Computed values

V4CoAuC2 [P-6m2] / DFT-r2SCAN / unsigned quadrupole coupling constant (QCC) of Au: 228 MHz / highest ν$_{NQR}$(Au): 114 MHz / principal component of the electric field gradient at the carbon site: 0.07 ×10²¹ V/m² / EFG asymmetry (C): 0.11
GaLa$_2$Pt$_2$ [#15] / DFT-r2SCAN / principal component of the electric field gradient at the platinum site: 42.5 ×10²¹ V/m² / EFG asymmetry (Pt): 0.21
Ca3AuGa3Sn2 [P-62m] / DFT-r2SCAN / principal component of the electric field gradient at the gold site: -4.87 ×10²¹ V/m² / EFG asymmetry (Au): 0.00
Be4Te3Se [P-4m2] / DFT-r2SCAN (remark: signs depend on the cell's orientation) / ionic contribution to the Pockels coefficient r$_{51}$: 0.86 pm/V / ionic contribution to the Pockels coefficient r$_{13}$: 0.78 pm/V
Sb–Te–Se–S glass (18 at.% Sb, 19 at.% Te, 27 at.% Se and 36 at.% S) / r²SCAN with HSE06's shift / calculated Tauc gap energy E$_T$: 1.280 eV / refractive index n at λ = 1550 nm: 2.913
Al$_3$Ba$_2$In$_5$ [#115] / DFT-r2SCAN / stiffness matrix element C$_{44}$: 21.6 GPa
Cl$_8$CsCuHg$_2$ [#2] / r²SCAN+rVV10 / principal component of the electric field gradient at the mercury site: -53.5 ×10²¹ V/m² / EFG asymmetry (Hg): 0.24 / unsigned quadrupole coupling constant (QCC) of Hg: 501 MHz / highest ν$_{NQR}$(Hg): 253 MHz
AsSbSe$_2$Te [#160] / HSE06 + spin-orbit coupling / intrinsic Seebeck coefficient at 900 K: -29 μV/K
Pt$_2$Ti$_3$Zn [#51] / DFT-r2SCAN / principal component of the electric field gradient at the platinum site: -13.2 ×10²¹ V/m² / EFG asymmetry (Pt): 0.27
BeCd$_3$S$_4$ [#121] / DFT-r2SCAN / mean coefficient of linear thermal expansion at 200 K: 4.8 ×10⁻⁶ K⁻¹ / mean coefficient of linear thermal expansion at room temperature: 6.2 ×10⁻⁶ K⁻¹ / mean coefficient of linear thermal expansion at 400 K: 6.8 ×10⁻⁶ K⁻¹ / mean coefficient of linear thermal expansion at 500 K: 7.1 ×10⁻⁶ K⁻¹ / mean coefficient of linear thermal expansion at 700 K: 7.4 ×10⁻⁶ K⁻¹ / mean coefficient of linear thermal expansion at 1000 K: 7.6 ×10⁻⁶ K⁻¹
IrTe$_4$W [#8] / r²SCAN+rVV10 / principal component of the electric field gradient at the iridium site: 11.7 ×10²¹ V/m² / EFG asymmetry (Ir): 0.06 / unsigned quadrupole coupling constant (QCC) of Ir: 230 MHz / highest ν$_{NQR}$(Ir): 115 MHz
rhombohedral AlLaO$_3$, Al vacancy neighboring the H interstitial / PBE0 (remark: the host may rearrange around v_Al–H_i(+2); the host may rearrange around v_Al–H_i(+1); a level of v_Al–H_i may be missing) / (+2/+1) double donor level above the valence band: 1.03 eV
m-O$_2$Zr, W interstitial / r²SCAN with HSE06 band edges (remark: further charges may be stable) / (+3/+2) triple donor level above the valence band: 3.08 eV / (+3/+2) triple donor level below the conduction band: 2.13 eV / (+2/+1) double donor level above the valence band: 3.65 eV / (+2/+1) double donor level below the conduction band: 1.56 eV / (+1/0) donor level above the valence band: 4.17 eV / (+1/0) donor level below the conduction band: 1.04 eV
CuS(0001)/Te$_2$O$_5$(001) stack / r²SCAN+rVV10 / minimum interfacial distance: 1.99 Å / interfacial dipole: -0.36 eV
Bi$_6$IrNi [#12], 193Ir Mössbauer resonance / r²SCAN+rVV10 / quadrupole splitting ΔE$_Q$ of Ir: 0.45 mm/s / principal component of the electric field gradient at the iridium site: 2.54 ×10²¹ V/m² / EFG asymmetry (Ir): 0.98
AlIrNiO$_6$ [#163], 193Ir Mössbauer resonance / DFT-r2SCAN / quadrupole splitting ΔE$_Q$ of Ir: 2.37 mm/s / principal component of the electric field gradient at the iridium site: 15.4 ×10²¹ V/m² / EFG asymmetry (Ir): 0.00
Ir$_2$RuSc$_4$Sn [#166] / DFT-r2SCAN / principal component of the electric field gradient at the iridium site: -1.81 ×10²¹ V/m² / EFG asymmetry (Ir): 0.00
B20 OsSi / DFT-r2SCAN / Os root mean square displacement (1D RMSD) at 0 K: 0.026 Å / Si root mean square displacement (1D RMSD) at 0 K: 0.044 Å
NbSbO4 [Pna21], Nb vacancy / r²SCAN with HSE06 band edges / (-1/-3) transition level above the valence band: 1.24 eV
Pt$_4$VW [#123] / r²SCAN + spin-orbit coupling / magnetocrystalline anisotropy constant: -1.22 MJ/m³ / magnetocrystalline anisotropy energy: -0.68 meV per magnetic atom
Ag$_3$Au$_2$Sr$_2$ [#12] / DFT-r2SCAN / unsigned quadrupole coupling constant (QCC) of Au: 299 MHz / highest ν$_{NQR}$(Au): 153 MHz
alpha-B$_3$BiO$_6$, absolute temperature 300 K / DFT-r2SCAN / lattice component of thermal conductivity (κ$_l$): 5.4 W/mK / κ$_L$ (isotopically pure): 5.5 W/mK / polycrystalline lattice thermal conductivity (100 nm grain size): 3.9 W/mK / phonon thermal diffusivity D$_{ph}$: 2.6 mm²/s / C$_V$: 2.07 MJ/(m³ K) / heat-capacity-weighted anharmonic linewidth-to-frequency ratio in percent: 2.2
KNdTe2 [R-3m] / r²SCAN + spin-orbit coupling / Seebeck tensor component S$_{aa}$ at 600 K without doping: 46 μV/K
Sc$_6$Sn$_2$Zn [#189] / DFT-r2SCAN / magnetic Curie temperature: 482 K / magnon stiffness constant D: 863 meV Å² / exchange stiffness coefficient: 7.8 pJ/m